DFT results

Formula  Space group  Case  Functional  Remark  Result
NpAsS  P4/nmm  (100) slab, d_slab = 5.7 Å  SOGGA  -  calculated band gap 0.00 eV
Mo₄ZrHfO₁₆  C2/m  -  r²SCANh  doubtful: it includes the strain energy of another functional's geometry  formation energy referenced to the C2/m phases of ZrMo₂O₈ and HfMo₂O₈ 0.150 meV atom⁻¹
VMo2NbSe8  P-6m2  P substituting for Se (site 4 of 4), 1 in 24  r²SCAN+D3(BJ)  -  largest local magnetic moment (spin contribution) 1.133 Bohr magnetons
Ir₃TiLa₂Si₄  P4̄m2  neutral H interstitial defect, 30-atom supercell, elemental reference states  DFT (PBEsol)  -  formation energy -0.10 eV
CoSeS  P2₁3  -  DFT-LDA  -  near-Fermi-level density of states (DOS, window half-width ≈ 0.4 eV) 0.748 states/eV per atom
Ge₈SSe₇  Pm  -  hybrid DFT (HSE06)  -  calculated maximum bandgap in the neighbourhood of the Fermi energy 1.422 eV; calculated gap between the highest occupied and lowest unoccupied levels 1.422 eV
FeWNb₁₄  P4/mmm  neutral antisite Fe on the Nb sublattice (site 1 of 5), calculated in a cell of 32 atoms  r²SCAN-L  -  near-Fermi-level density of states (DOS, window half-width ≈ 0.4 eV) 1.121 states/eV per atom
Ir₂CaSiGe  I4mm  neutral Ir vacancy, 25-atom supercell, elemental reference states  SCAN  doubtful: it includes the strain energy of another functional's geometry  formation energy 2.06 eV
Rb2KTeH  P4/mmm  As substituting for Te, 1 in 8  MS0  -  total spin moment ms of the cell 1.001 Bohr magnetons
Ba₅P₄  Cmce  (001) slab, d_slab = 8.3 Å  hybrid DFT (HSE06)  -  calculated band gap 1.29 eV
Ba6Ga5O  R-3c  -  rev-vdW-DF2  doubtful: the average over energy may be far from the value at the Fermi level itself, and can even change the other way  near-Fermi-level density of states (DOS, window half-width ≈ 0.4 eV) 0.491 states/eV per atom
Ag₂Pd₆Pt  C2/m  (100) slab, d_slab = 16.6 Å  TM  -  near-Fermi-level density of states (DOS, window half-width ≈ 0.2 eV) 1.429 states/eV per atom
V₄C₂PS  P6̄m2  N-for-C substitution, on 1 of 8 sublattice sites  BEEF-vdW  -  near-Fermi-level density of states (DOS, window half-width ≈ 0.4 eV) 0.679 states/eV per atom
Y4CuIn  P21/m  (010) surface, 10.4 Å film  DFT (PBEsol)  -  near-Fermi-level density of states (DOS, window half-width ≈ 0.2 eV) 1.267 states/eV per atom
RhIr₂Sc₄  R3̄m  -  PET-OMat-S (machine-learned potential)  -  bulk modulus B0 124 GPa
Al₂ZnPt₃Zr₃  Amm2  (010) slab, d_slab = 12.2 Å  HSEsol+SOC  -  work function Φ 4.04 eV
Zn₃CdS₂Te₂  P3m1  -  hybrid DFT (HSE06)  -  calculated maximum bandgap in the neighbourhood of the Fermi energy 1.311 eV; calculated gap between the highest occupied and lowest unoccupied levels 1.311 eV
ZnTe  P6₄22  Ni-for-Zn substitution, on 1 of 12 sublattice sites  DFT (PBEsol)  doubtful  ΔE_sub 1.21 eV
Sn₂Cd₂PbTe₅  Cm  -  MS0  -  calculated band gap 0.00 eV
Cu₃CoMo₄Nb₄Ti₄  P4̄3m  -  optB88-vdW  doubtful: it includes the strain energy of another functional's geometry  formation energy referenced to the F4̄3m phases of TiNbMoCo and TiNbMoCu 8.730 meV atom⁻¹
Cu₃Sr₂O₅  Cmmm  N-for-O substitution (site 2 of 3), on 1 of 20 sublattice sites  vdW-DF3-opt1  -  near-Fermi-level density of states (DOS, window half-width ≈ 0.4 eV) 0.316 states/eV per atom
AlInZr₂  I4̄m2  -  DFT (PBEsol)  -  bulk modulus B0 104 GPa
BiBa₂KO₅  Immm  -  DD-RSH-CAM  -  calculated maximum bandgap in the neighbourhood of the Fermi energy 4.487 eV; calculated gap between the highest occupied and lowest unoccupied levels 4.487 eV
GaV₂Ti₂S₈  Imm2  (110) slab, d_slab = 9.7 Å  DFT (PBEsol)  -  magnetic moment 0.06 μ_B/atom